{"compound": "PtNiSi2", "space_group": "Pm, #6", "system": "neutral Si vacancy (V_Si) (next to 2 Ni, 4 Pt and 4 Si), 24 atoms per supercell, pure elements as reference", "method": "DFT-PBEsol", "energy of formation [eV]": 1.0}
{"compound": "hafnium titanate (HfTiO4)", "space_group": "I-4m2, #119", "system": "neutral O vacancy (V_O) (next to 1 Hf and 2 Ti), 30 atoms per supercell, pure elements as reference", "method": "DFT-PBEsol", "energy of formation [eV]": 5.4}
{"compound": "Cd3SeTe2", "space_group": "P3m1, #156", "system": "neutral Se vacancy (V_Se), 24 atoms per supercell, pure elements as reference", "method": "PET-OMat-S+D3(BJ) (machine-learned potential)", "energy of formation [eV]": 2.6}
{"compound": "WMo2ReSe8", "space_group": "Pmm2", "system": "neutral Re-on-Mo antisite (site 1 of 2), 24-atom cell, from the pure elements", "method": "rev-vdW-DF2", "remark": "doubtful: it includes the strain energy of another functional's geometry", "energy of formation [eV]": 1.7}
{"compound": "SnGe2", "space_group": "P3m1, #156", "system": "neutral interstitial F (F_i), Ge-rich environment, 24 atoms per supercell", "method": "TPSS", "remark": "doubtful: it includes the strain energy of another functional's geometry", "energy of formation [eV]": -2.1}
{"compound": "WMoC", "space_group": "I-4m2, #119", "system": "neutral C vacancy (V_C) (next to 4 Mo and 2 W), 30 atoms per supercell, pure elements as reference", "method": "PET-OMAD-S (machine-learned potential)", "energy of formation [eV]": 0.7}
{"compound": "Ga5AlN4P2", "space_group": "P3m1", "system": "neutral Ga vacancy (site 2 of 5), 36-atom cell, from the pure elements", "method": "DFT-PBE", "energy of formation [eV]": 3.8}
{"compound": "GaAlO3", "space_group": "R32, #155", "system": "neutral Ga vacancy (V_Ga), 40 atoms per supercell, pure elements as reference", "method": "DFT (LDA)", "remark": "doubtful: it includes the strain energy of another functional's geometry", "energy of formation [eV]": 9.6}
{"compound": "MgScB4", "space_group": "Pmmm, #47", "system": "neutral antisite Sc on the Mg sublattice (Sc_Mg), 24 atoms per supercell, pure elements as reference", "method": "MACE-MPA-0 (machine-learned potential)", "energy of formation [eV]": -2.1}
{"compound": "rock-salt yttrium monobismuthide", "system": "neutral interstitial H (H_i), Y-rich environment, 32 atoms per supercell", "method": "DFT-PBEsol", "remark": "doubtful", "energy of formation [eV]": 0.5}
{"compound": "BiSbSeTe2", "space_group": "Cm, #8", "system": "neutral interstitial H (H_i), 30 atoms per supercell, pure elements as reference", "method": "PBE+D3(BJ)", "energy of formation [eV]": 1.2}
{"compound": "Ga2BAl3N6", "space_group": "P31m", "system": "neutral O interstitial, 36-atom cell, from the pure elements", "method": "rSCAN", "remark": "doubtful: it includes the strain energy of another functional's geometry", "energy of formation [eV]": 1.4}
{"compound": "SnGe2Si3N8", "space_group": "Pm, #6", "system": "neutral N vacancy (V_N) (site 1 of 8), 28 atoms per supercell, pure elements as reference", "method": "DFT (LDA)", "remark": "doubtful: it includes the strain energy of another functional's geometry", "energy of formation [eV]": 4.4}
{"compound": "Ge3Si2C", "space_group": "P3m1, #156", "system": "neutral Ge vacancy (V_Ge) (next to 3 Ge and 1 Si), 24 atoms per supercell, pure elements as reference", "method": "rSCAN", "remark": "doubtful: it includes the strain energy of another functional's geometry", "energy of formation [eV]": 1.9}
{"compound": "MgZn2O3", "space_group": "P2/m, #10", "system": "neutral interstitial H (H_i), 48 atoms per supercell, pure elements as reference", "method": "DFT-r2SCAN", "remark": "doubtful: it includes the strain energy of another functional's geometry", "energy of formation [eV]": 2.2}
{"compound": "Ge3Si3N8", "space_group": "C2, #5", "system": "neutral N vacancy (V_N) (site 2 of 4), 28 atoms per supercell, pure elements as reference", "method": "DFT-PBE", "energy of formation [eV]": 3.0}